| Crystal | Space group | Case | Method | Remark | Result |
|---|---|---|---|---|---|
| amorphous In-Ga oxide (In:Ga = 3:1) | - | O atom (bonded to 3 In; 2.65 Å from the defect) at an O vacancy (charge +2; the missing O was bonded to 4 In; nearest metals In at 2.1 Å, In at 2.2 Å, In at 2.4 Å, In at 2.6 Å and In at 3.5 Å) | r2SCAN | not checked against measurements; a learned potential made the glass; the structure isn't a minimum in HSE06; without the cell's charged background, about 0.2 eV higher per unit of positive charge; with the core hole its sign may differ | O 1s XPS binding energy shift (initial-state approximation) referenced to the mean of all O sites in the defect-free film -0.41 eV; initial-state O 1s core-level binding energy shift relative to the same atom in the defect-free structure 0.00 eV |
| Si(100)-(2×1):Br with one Br per dimer Si atom | - | one impact of a neutral 25 eV He atom, normal incidence at 0 K, aimed 0.1 Å off the highest Si, the path missing an Br 2.1 Å above the top by 0.77 Å and a top-level Si by 0.10 Å | r2SCAN molecular dynamics | one trajectory, not a mean | projectile–Br distance of closest approach 1.14 Å; projectile–H distance of closest approach 1.32 Å; projectile–Si distance of closest approach 1.08 Å; peak recoil kinetic energy of any single Si atom in the slab 1.48 eV; peak recoil kinetic energy of any single Br atom in the slab 1.68 eV |
| gaseous TaO(OH)(OtBu)2 | - | name: bis(tert-butoxo)(hydroxo)oxotantalum | binary-encounter-Bethe (BEB) theory on Hartree-Fock orbitals with an ωB97M-V threshold | not checked against measurements | peak value of the total electron ionisation cross-section Q_ion 29.5 Å²; electron impact energy at maximum σ_ion 84 eV |
| amorphous In-Ga oxide (In:Ga = 1:5) | - | O atom (neighbours Ga at 1.80 Å (which has 6 O), Ga at 1.82 Å (4 O)), defect-free, quenched sample 5 | LAK ΔSCF on r2SCAN geometries | not checked against measurements; a learned potential made the glass | EB(O 1s) − ⟨EB(O 1s, defect-free film)⟩ -0.69 eV |
| nitrogen interstitial close to the SiO2/Si3N4 interface | - | 1.7 Å into the amorphous SiO2 from interface 1, bonded to 3 Si at charge +1, bonded to 2 Si at charge -3, Fermi level at the VBM of amorphous Si3N4, against N2 molecules | r2SCAN | one site in one model; includes a wider rearrangement of the stack; the defect moves or rebonds away from this site; not converged with the cell's size; not checked against measurements | formation energy, charge state 0 3.97 eV |
| Ga vacancy near the interface of SiO2 on polar GaN | - | 5.9 Å into the GaN from interface 1 (Ga-face (0001) GaN against SiO2), site bonded to 4 N | HSE06 | one site in one model; the defect moves or rebonds away from this site | spin-only total magnetic moment of the supercell, charge state +4 1 μB; d_min(N–N) across the vacancy, q = +4 1.26 Å; peak single-atom spin from Hirshfeld population analysis, on N, in the +4 charge state 0.76 μB |
| *CH3CH2I → *C2H5 + *I on C6H6*-precovered Mo(110), 1.7 C6H6* nm⁻² | - | supercell area of 1.75 nm² | RPBE//rev-vdW-DF2 | any barrier to entering the layer is left out; further bonds break past the saddle | apparent activation energy relative to the gas-phase reactant -0.09 eV |
| gaseous GeF2Br | - | name: bromodifluorogermyl radical | binary-encounter-Bethe (BEB) theory on Hartree-Fock orbitals with an ωB97M-V threshold | this method missed its lab check | peak value of the total electron ionisation cross-section Q_ion 7.92 Å² |
| 6L MoS2 (AbA/CaC/AbA/BcB/CaC/AbA) | - | stacking listed bottom to top, anions in uppercase | r2SCAN+rVV10 | not checked against measurements | VBM at Γ relative to the vacuum level above -5.604 eV; fraction of the VBM probability density in layer 1 from the bottom 0.00 %; fraction of the VBM probability density in layer 2 from the bottom 2 %; fraction of the VBM probability density in layer 3 from the bottom 10 %; fraction of the VBM probability density in layer 4 from the bottom 30 %; fraction of the VBM probability density in layer 5 from the bottom 42 % |
| the reaction AlH(CH3)I* → Al(CH3)I* + H* on Al/Cu-terminated θ-CuAl2(101) | - | - | harmonic transition-state theory on r2SCAN+rVV10//rev-vdW-DF2 | the same calculation in rev-vdW-DF2 missed its lab check on barriers | lg(k_fwd/s⁻¹) at 200 °C 10.9; lg(k_fwd/s⁻¹) at 300 °C 11.4; lg(k_fwd/s⁻¹) at 400 °C 11.7; common logarithm of the rate constant of the back reaction in s⁻¹ per site, at 300 °C and unit coverages 9.6; base-10 logarithm of the reactive sticking coefficient at 300 °C 0.0 |
| Si4O5N2 film on the Si(001) substrate | - | N atom (bonded to 3 Si at 1.74 to 1.75 Å; 2.8 Å from the defect's centre; 1.4 Å into the amorphous Si4O5N2 from the interface) at a Si dangling bond (backed by three Si, a centre of the Pb family) with N in place of the Si (charge 0; 0.8 Å into the Si from the interface) in a stack | PBEsol ΔSCF on HSE06 geometries | atoms' shifts narrowly missed their lab check; one small model of the interface | N 1s CLS vs. mean BE inside defect-free a-Si4O5N2 0.00 eV; N 1s binding energy shift due to initial-state effects, relative to the line averaged over the interior of the amorphous Si4O5N2 before the defect is introduced 0.49 eV; final-state contribution to the N 1s core-level shift relative to the mean line inside defect-free amorphous Si4O5N2 -0.49 eV |
| hexagonal La2O3 | P-3m1 | Al on La's site next to a vacancy of O, charge -2, spin 1, on the O site with 4 La at a mean 2.39 Å, about C1 symmetry, nucleus: La with 7 O at 2.32 to 2.78 Å, 3.84 Å from the atom with the most spin | HSE06 | hardly checked against measurements for such a metal; the ground state is unsure; probably depends on the cell's size; the orbital term is left out, and may be large; the isotropic part lacks core polarization | ¹³⁹La Fermi contact hyperfine coupling 18.4 MHz; axial component T of the ¹³⁹La A-tensor (A∥ = a_iso + 2T) -0.31 MHz |